DFT results

crystal & symmetry & system & theory & remark & result \\
\hline
AlCl3 adsorbed on Al/Cu-terminated θ-CuAl2(101) & - & - & detailed balance with unit sticking on RPBE//rev-vdW-DF2 & the same calculation in rev-vdW-DF2 missed its lab check on binding energies & log10 of the desorption rate constant in s⁻¹ (200 °C) 8.4; log10 of the desorption rate constant in s⁻¹ (300 °C) 9.7; log10 of the desorption rate constant in s⁻¹ (400 °C) 10.6 \\
m-HfO$_2$ & - & Zr$_\text{Hf}$-N$_\text{i}$ pair, defect charge of +1 & DFT (r2SCAN) & such values missed their lab check, which had only other elements & initial-state Hf 4f binding-energy shift from the perfect crystal (one atom 3.1 Å from the defect's centre) 0.40 eV; initial-state Hf 4f binding-energy shift from the perfect crystal (one atom 3.3 Å from the defect's centre) 0.39 eV; initial-state Hf 4f binding-energy shift from the perfect crystal (one atom 3.4 Å from the defect's centre) 0.40 eV; initial-state Hf 4f binding-energy shift from the perfect crystal (one atom 3.5 Å from the defect's centre) 0.19 eV \\
zircon-type ZrSiO$_4$ & - & v$_\text{Zr}$, charge -1, spin 1/2, about C1 symmetry, nucleus: Zr with 8 O at 1.98 to 2.38 Å, 2.38 Å from the atom with the most spin & PBEsol on HSE06 geometries & this charge is never the stable one; the state is in doubt; the isotropic part lacks core polarization & axial ⁹¹Zr hyperfine coupling b (A∥ = a + 2b) 0.38 MHz \\
product complex of the gas-phase ligand exchange Cu(acac)2 + AlI3 → Cu(acac)I + Al(acac)I2 & - & doublet; acac: acetylacetonate & r²SCAN-D4//ωB97X-D3(BJ) & not checked against measurements & enthalpy at 298 K relative to the separated reactants -189.0 kJ/mol \\
regular Si-Si bond near the SiO$_2$/Si(001) interface with an O atom added & - & 0.2 Å deep in a-SiO$_2$, measured from interface 2 & HISS & one site in one model; one charge is only metastable; the same calculation in HSE06 missed its lab check & transition level above valence band of Si (0/-2) 3.20 eV \\
amorphous In2O3 & - & O atom (bonded to 3 In at 2.08 to 2.16 Å), defect-free, quenched sample 6 & LAK on r²SCAN geometries & such values missed their lab check; a learned potential made the glass & quadrupole coupling C_Q of ¹⁷O 5.95 MHz \\
HfZrO4 & Pc & Sb on Hf's site, net spin 0 μB at charge +1 and 1 μB at charge 0 & hybrid DFT (HSE06) & one charge is never the lowest (negative U); the host also self-traps holes; such energies were too low in their lab check & vertical emission energy if radiative (hole capture at charge 0) 2.11 eV; vertical photoionization energy (hole release from charge +1) 5.12 eV \\
MnCl$_2$(10$\bar{1}$4) facet & - & reaction Mn(CF3COO)* + Cl* + CF3COOH(g) → Mn(CF3COO)2* + HCl(g) at a top Mn atom (originally bonded to 5 Cl), cell area 1.58 nm² & RPBE//r²SCAN+rVV10 & not checked against measurements & reaction energy of the ligand's uptake 0.57 eV \\
B4 ZnO & - & Mo$_\text{Zn}$, charge +3, spin 1/2, about Cs symmetry, nucleus: O with 1 Mo at 1.86 Å and 3 Zn at 2.10 to 2.20 Å, 1.86 Å from the atom with the most spin, mean of 2 alike & DD-PBE0 on HSE06 geometries & - & isotropic ¹⁷O hyperfine coupling a -1.87 MHz; axial ¹⁷O hyperfine coupling b (A∥ = a + 2b) -9.63 MHz; quadrupole coupling eQVzz/h of ¹⁷O 2.76 MHz; net spin on the atom (in its Voronoi cell) 0.051 electrons \\
NiGe & Pnma, #62 & MnP-type cell with c > a > b, [001] shear loading on (010), otherwise stress-free & DFT (r2SCAN) & - & true shear stress (at 1.4% shear strain) 1.15 GPa; true shear stress (at 3.5% shear strain) 2.74 GPa; true shear stress (at 7% shear strain) 4.62 GPa; true shear stress (at 8.8% shear strain) 5.14 GPa; true shear stress (at 9.2% shear strain) 5.14 GPa; true shear stress (at 9.6% shear strain) 4.99 GPa \\
gas-phase dissociative ionization e⁻ + SbMe2(tBu) → SbMe(tBu)⁺ + CH3 + 2 e⁻ & - & - & PBE0-D3(BJ)//ωB97X-D3(BJ) & not checked against measurements & thermochemical threshold energy at 0 K 9.61 eV \\
CH$_2$N(a) → CH$_2$(a) + N(a) on CoSi$_2$(110)-Co/Si & - & - & optB88-vdW//rev-vdW-DF2 & the same calculation in rev-vdW-DF2 missed its lab check & activation barrier from the adsorbed reactant 1.31 eV \\
wurtzite AlN & P6$_3$mc, #186 & Be$_\text{Al}$-Mg$_\text{Al}$ pair, charge -1, spin 1/2, about Cs symmetry, nucleus: N with 3 Al at 1.84 to 1.87 Å and 1 Mg at 2.01 Å, 3.38 Å from the atom with the most spin, mean of 2 alike & r²SCAN on HSE06 geometries & in a test radical the isotropic part was over 25% off the all-electron value & isotropic ¹⁴N hyperfine coupling a 2.11 MHz; axial ¹⁴N hyperfine coupling b (A∥ = a + 2b) 1.73 MHz \\
amorphous SiO2 with 4.1 F per nm² & - & band of the Si-F stretch of F bonded to Si (4 modes per cell), 1.5 nm² cell & rev-vdW-DF2 & not checked against measurements; one small patch, and a learned potential made the glass & infrared intensity (per cell, field normal to the surface) 160 km/mol \\
CH$_3$CH$_2$OH* dissociation to CH$_3$CH$_2$O* + H* on O/Mo(110) with 10.7 O atoms/nm² & - & A = 1.12 nm² & harmonic transition-state theory on optB88-vdW//rev-vdW-DF2 & the same calculation in rev-vdW-DF2 missed its lab check on clean surfaces' barriers; the layer has a lower arrangement that the search missed; any barrier to entering the layer is left out & log10 of the reaction probability per collision from the gas (300 °C, if the layer doesn't block it) 0.0 \\
O$_2$(ad) on a Ru(10$\bar{1}$5) slab preloaded with 1.8 acac ligands per nm² & - & 1.69 nm² cell, acac: acetylacetonate & optB88-vdW//rev-vdW-DF2 & the same calculation in rev-vdW-DF2 missed its lab check on clean surfaces; an adsorbed state may be short-lived; only a state on top of the layer, and a chemisorbed one may have been missed; it may split as it lands & adsorption energy (negative if bound) -0.18 eV \\
the aqueous cleavage of the Mo-N bond of MoO2(OH)-NHMoO2OH (a cluster model of the oxidised surface of a nitride of Mo) by water & - & 3 further explicit waters, in pure water, hydrolysis & B3LYP-D4/C-PCM & this method missed its lab check; the metal has fewer neighbors than in many solids, so may react far more easily than its film; the metal may hold too few waters; ωB97M-V's barriers on metals are below measured ones; forms with a further bridge, which can be much lower, were left out & Gibbs energy rise at 25 °C (between the two points that set ωB97M-V's barrier) 2.5 kJ/mol \\
anatase TiO2 & I41/amd & N on O's site, net spin 1 μB at charge +6 and 0 μB at charge +5, in a metastable form at charge +6 & DFT (r2SCAN) & it has rearranged away from the named sites; one charge is never the lowest (negative U); an unsure charge correction; the carrier changes its orbital on the way; one charge would lose its carrier to a band; such barriers missed their lab check, and real ones can be far lower & classical capture barrier from the configuration-coordinate curves (electron capture at charge +6) 0.48 eV \\
TiSi2 & Cmcm & interstitial Cr & DFT (r2SCAN) & not checked against measurements & solution energy (against bulk Cr) 2.09 eV \\
bare (0001) β-Si$_3$N$_4$ & - & Mg atom (bonded to C, and to 3 N of the surface) of adsorbed MgCp2 (with a ligand detached from its metal), adsorbate coverage of 0.67 per nm² & r²SCAN+rVV10 & the surface is metastable, as it has a lower form; partly dissociated, with a bond stretched by over 18%; at best metastable, as a reacted form is lower & bond length Mg-C 2.50 Å; shortest bond length Mg-N (to the surface) 2.14 Å; longest bond length Mg-N (to the surface) 2.50 Å; height above the adsorbate-free surface's top heavy atom 0.7 Å \\
AlMo$_3$ & Pm$\bar{3}$n, #223 & Ru$_\text{Mo}$ & DFT (r2SCAN) & - & Bader charge of Ru -1.41 e; magnetic moment of Ru 0 μB; relaxation volume -1.8 Å³; shortest Ru-Mo distance 2.49 Å; shortest Ru-Al distance 2.74 Å \\
the gas-phase protolysis SiF3NH2 + NH3 → SiF2(NH2)2 + HF & - & - & transition-state theory with Eckart tunneling on PW6B95-D3(BJ)//ωB97X-D3(BJ) & the same calculation in ωB97M-V missed its lab check on rates & log10 of the rate constant in cm³ molecule⁻¹ s⁻¹ (100 °C, high-pressure limit) -26.8; log10 of the rate constant in cm³ molecule⁻¹ s⁻¹ (200 °C, high-pressure limit) -24.1; log10 of the rate constant in cm³ molecule⁻¹ s⁻¹ (300 °C, high-pressure limit) -22.3; log10 of the rate constant in cm³ molecule⁻¹ s⁻¹ (400 °C, high-pressure limit) -21.0 \\
Ti & P63/mmc & free-standing 0.45 nm thick (10-11) film, 4 atomic layers, both faces Ti-terminated and cut 0.37 Å above the next layer, 300 K, current along [11-2-3] & RPBE on rescaled r²SCAN geometries & not checked against measurements; very sensitive to the Fermi level & ballistic conductance per width (Fermi level shifted by -0.2 eV) 2.51 G₀/nm; ballistic conductance per width (Fermi level shifted by -0.1 eV) 1.55 G₀/nm; ballistic conductance per width (Fermi level shifted by +0.1 eV) 1.85 G₀/nm; ballistic conductance per width (Fermi level shifted by +0.2 eV) 4.03 G₀/nm \\
Al(CH$_3$)$_2$Cl/Al-terminated Al$_3$Ti(110) with an Cl precoverage of 10.0 nm⁻² & - & A = 1.4 nm² & r²SCAN+rVV10//rev-vdW-DF2 & the same calculation in rev-vdW-DF2 missed its lab check on clean surfaces; the surface itself rearranges; the layer rearranges into a lower form than its reference; an adsorbed state may be short-lived; may include a further rebuilding of the surface & adsorption energy (negative if bound) 2.54 eV \\
H2 adsorbed on Al/Sc-terminated Al3Sc(111) precovered with 8.6 Cl per nm² & - & 1.16 nm² cell & optB88-vdW//rev-vdW-DF2 & the same calculation in rev-vdW-DF2 missed its lab check on clean surfaces & adsorption energy (negative if bound) -0.08 eV \\
diffusion of the pair of substitutional Ge and a vacancy on Al sites along the coincidence interface of Al3Sc(111) with O-terminated α-quartz SiO2(0001) & - & domain-matched at 3:4 surface unit cells, 30° twist, SiO$_2$ carrying strains of 1.7% and 1.7% & DFT (r2SCAN) & this method missed its lab check; an idealized interface; a lower structure may exist & segregation energy from the same defect in bulk Al3Sc (negative if bound) -2.21 eV \\
cubic Y2O3 & Ia-3 & Co on Y's site, on the Y site with 6 O neighbours at a mean 2.28 Å, net spin 4 μB at charge 0 and 3 μB at charge -1 & HISS & this method missed its lab check & transition level above valence band (0/-1) 2.32 eV; transition level below conduction band (0/-1) 4.10 eV \\
bare NiAl(110) & - & ordered monolayer of the phosphonic acid C12H27O3P (R-PO(OH)2 → RPO3H* + ½ H2, R = dodecyl) & BEEF-vdW on rev-vdW-DF2 geometries & this kind of calculation missed its lab check & packing density with the lowest energy per molecule (out of 3.46 and 4.33) 4.33 molecules/nm² \\
amorphous-phase GeS$_2$ & - & reaction Ge-S + H2S → Ge-SH + H-S of one molecule with one Ge-S bond, after reaction at a typical 2.26 Å bond between the Ge under attack (4 S neighbors) and the leaving S (2 Ge neighbors, bond angle 82°) & r²SCAN+rVV10 & a learned potential made the glass & distance from the attacked Ge to the leaving S 4.05 Å; distance from the attacked Ge to the molecule's S 2.21 Å; distance from the molecule's S to the transferred H 4.38 Å; distance from the leaving S to the transferred H 1.35 Å \\
[Ce(CO$_3$)(H$_2$O)$_7$]⁺(aq) & - & capped square antiprismatic, doublet, ligand bound by 2 O; ligand, in any protonation state: carbonate & B3LYP-D4/C-PCM with no outer waters & - & highest harmonic wavenumber 3842 cm-1 \\
oxygen vacancy near the interface between amorphous Al$_2$O$_3$ and SnO(001) & - & 4.9 Å from interface 2 in a-Al$_2$O$_3$, coordinated by 3 Al & HSE06+D3(BJ) & one site in one model; shallow levels aren't counted; a lower structure may be missing & stable charge with the Fermi level at the VBM of SnO 2 e; stable charge with the Fermi level at the CBM of SnO 0.00 e \\
ordered Ga$_{0.75}$Al$_{0.25}$P & P$\bar{4}$3m, #215 & Cu$_\text{Al}$, ordered alloy, chemical potentials referenced to the elemental phases & r²SCAN with HSE06 band edges & not checked against measurements & formation energy with Fermi level in mid gap 2.18 eV; most stable charge with Fermi level in mid gap -2 e \\